otherwise H-covered (0001) surface of 4H-SiC, reaction SiCl2(g) → SiCl2* (addition to dangling bonds; the Si atom bridges the two sites) at two neighbouring top atoms (bare Si and bare Si), surface cell area 0.98 nm²; rev-vdW-DF2//r2SCAN+rVV10 (remark: not checked against measurements; its electronic state is in doubt); reaction energy (from the separated reactants to the product) -2.80 eV
PbTe (Fm3̄m, No. 225), anion-plane coherent twin interface on (111), spacing between periodic images d = 30 Å; DFT-r2SCAN (remark: not checked against measurements); computed band gap narrowing 0.085 eV; valence band edge relative to the perfect crystal's 0.033 eV; conduction band edge relative to the perfect crystal's -0.052 eV
dichloro(tetramethylethylenediamine)cobalt adsorbed on α-cristobalite SiO2(101) with 4.9 single silanols per nm², associative (non-dissociative) adsorption at 0.61 nm⁻²; r2SCAN+rVV10; shortest hydrogen bond (O-H···Cl, from the surface's H to the acceptor) 2.10 Å; largest change in Co-Cl bond length on adsorption 0.098 Å; largest change in Co-N bond length on adsorption -0.026 Å; largest change in C-N bond length on adsorption 0.010 Å
beryllium- and zirconium-codoped wurtzite GaN, with 8.33% and 8.33% of cation sites occupied, respectively, stress-free, Ga₄₀Be₄Zr₄N₄₈ SQS supercell, one configuration; r2SCAN+rVV10 (remark: this method missed its lab check); optical permittivity perpendicular to c 5.65; optical permittivity along c 5.84
hydroxylated (1̄11) face of monoclinic-phase HfO₂ bearing 2.3 terminal and 2.3 bridging OH groups per square nanometer, C atom (in C6H16HfN2; bonded to 2 H, N and C; C-N 1.45 Å, C-C 1.52 Å) of the adsorbed product of the step O-H* + O-Hf(NEtMe)3* → (O)2Hf(NEtMe)2* + HNEtMe (earlier: Hf(NEtMe)4 binds at O-H and loses NEtMe as HNEtMe), 0.76 nm⁻² coverage; r2SCAN+rVV10 (remark: the product may have lower forms); bond length C-H 1.10 Å; height above the adsorbate-free surface's top heavy atom 2.9 Å
rutile TiO2, (001) film at +0.5% biaxial strain, space group I212121; DD-PBE0 on r2SCAN+rVV10 geometries (remark: not checked against measurements; its symmetry isn't settled); computed band gap 3.02 eV
Sn in place of one Ir atom 0.8 Å below the Si-terminated IrSi(011) surface, axes b < a < c, Sn relaxes off the site; rev-vdW-DF2 (remark: this method missed its lab check on pure metals; reference state: a whole plane shifted sideways, so it may depend on the slab's size; reference state: metastable, as a structure with a displaced host atom lies lower); segregation energy (from the like site 3.5 Å deep, negative if this site is favored) -1.80 eV
IrTe2 (C2), r2SCAN structure, axes b < a < c; r2SCAN + spin-orbit coupling (remark: without dispersion, so weakly bound layers or chains may lie too far apart); mean Fermi velocity 5.11 ×10⁵ m/s